First-principles data

When a defect pair of H in an interstitial position and H in an interstitial position in C-type yttria (defect charge 0, C1 point symmetry) is calculated with PBEsol at r2SCAN's lattice (remark: the structure may be metastable in r2SCAN), the defect bond length d_H-O (shortest) is 1.002 Å, the H···O distance to the nearest acceptor faced by the defect's H nearest to O is 1.929 Å and the defect bond length d_H-Y (shortest) is 2.204 Å.